{"formula": "triclinic C15H11NO4S", "sg": "No. 2", "xc": "r²SCAN+rVV10", "⟨V_Bader⟩(C) [Å3]": 10.4, "⟨V_Bader⟩(H) [Å3]": 5.6, "⟨V_Bader⟩(O) [Å3]": 16.7, "⟨V_Bader⟩(N) [Å3]": 16.5, "⟨V_Bader⟩(S) [Å3]": 5.5}
{"formula": "hexagonal Y2AsTe", "sg": "No. 194", "xc": "r²SCAN+rVV10", "⟨V_Bader⟩(Y) [Å3]": 16.3, "⟨V_Bader⟩(As) [Å3]": 34.1, "⟨V_Bader⟩(Te) [Å3]": 40.2}
{"formula": "hexagonal Ga2Co3Nd", "sg": "No. 191", "xc": "DFT-r2SCAN", "⟨V_Bader⟩(Nd) [Å3]": 18.7, "⟨V_Bader⟩(Co) [Å3]": 14.2, "⟨V_Bader⟩(Ga) [Å3]": 15.5}
{"formula": "triclinic C6H12Cl6N8O2P6", "sg": "No. 2", "xc": "r²SCAN+rVV10", "⟨V_Bader⟩(C) [Å3]": 8.1, "⟨V_Bader⟩(H) [Å3]": 6.3, "⟨V_Bader⟩(P) [Å3]": 3.9, "⟨V_Bader⟩(O) [Å3]": 14.5, "⟨V_Bader⟩(N) [Å3]": 17.3, "⟨V_Bader⟩(Cl) [Å3]": 31.0}
{"formula": "orthorhombic PtCo3", "sg": "No. 65", "xc": "DFT-r2SCAN", "⟨V_Bader⟩(Co) [Å3]": 10.8, "⟨V_Bader⟩(Pt) [Å3]": 16.6}
{"formula": "monoclinic LiP", "sg": "No. 14", "xc": "DFT-r2SCAN", "⟨V_Bader⟩(Li) [Å3]": 3.7, "⟨V_Bader⟩(P) [Å3]": 27.6}
{"formula": "SrPdF5", "sg": "C2/c", "xc": "DFT-r2SCAN", "⟨V_Bader⟩(Sr) [Å3]": 17.4, "⟨V_Bader⟩(Pd) [Å3]": 12.4, "⟨V_Bader⟩(F) [Å3]": 16.6}
{"formula": "PuSe2", "sg": "P4/nmm", "xc": "DFT-r2SCAN", "⟨V_Bader⟩(Pu) [Å3]": 20.2, "⟨V_Bader⟩(Se) [Å3]": 25.8}
{"formula": "trigonal Ga2CuSc3", "sg": "No. 164", "xc": "DFT-r2SCAN", "⟨V_Bader⟩(Sc) [Å3]": 11.9, "⟨V_Bader⟩(Cu) [Å3]": 21.7, "⟨V_Bader⟩(Ga) [Å3]": 25.7}
{"formula": "monoclinic MgSO4·4H2O", "sg": "No. 14", "xc": "r²SCAN+rVV10", "⟨V_Bader⟩(Mg) [Å3]": 4.6, "⟨V_Bader⟩(H) [Å3]": 1.8, "⟨V_Bader⟩(S) [Å3]": 3.4, "⟨V_Bader⟩(O) [Å3]": 16.2}
{"formula": "monoclinic Ga2Ba4O", "sg": "No. 11", "xc": "r²SCAN+rVV10", "⟨V_Bader⟩(Ba) [Å3]": 34.9, "⟨V_Bader⟩(Ga) [Å3]": 47.1, "⟨V_Bader⟩(O) [Å3]": 17.8}
{"formula": "tetragonal SrGeP2", "sg": "No. 122", "xc": "DFT-r2SCAN", "⟨V_Bader⟩(Sr) [Å3]": 20.2, "⟨V_Bader⟩(Ge) [Å3]": 16.5, "⟨V_Bader⟩(P) [Å3]": 30.3}
{"formula": "monoclinic BiLa6As3P2", "sg": "No. 12", "xc": "r²SCAN+rVV10", "⟨V_Bader⟩(La) [Å3]": 23.2, "⟨V_Bader⟩(Bi) [Å3]": 42.3, "⟨V_Bader⟩(As) [Å3]": 36.2, "⟨V_Bader⟩(P) [Å3]": 34.8}
{"formula": "Co2SeS", "sg": "P2", "xc": "r²SCAN+rVV10", "⟨V_Bader⟩(Co) [Å3]": 11.5, "⟨V_Bader⟩(Se) [Å3]": 25.0, "⟨V_Bader⟩(S) [Å3]": 22.0}
{"formula": "tetragonal Pt15MoMg4", "sg": "No. 123", "xc": "DFT-r2SCAN", "⟨V_Bader⟩(Mg) [Å3]": 4.9, "⟨V_Bader⟩(Mo) [Å3]": 12.0, "⟨V_Bader⟩(Pt) [Å3]": 18.1}
{"formula": "trigonal CdO", "sg": "No. 156", "xc": "DFT-r2SCAN", "⟨V_Bader⟩(Cd) [Å3]": 17.7, "⟨V_Bader⟩(O) [Å3]": 14.9}